Computed values

gaseous LaCl2(OSiMe3), name: dichloro(trimethylsiloxo)lanthanum by ωB97X-D3(BJ) -> Hirshfeld charge on the La atom 1.01 e, Hirshfeld charge on each Cl atom -0.35 e, Hirshfeld charge on the trimethylsiloxo ligand -0.31 e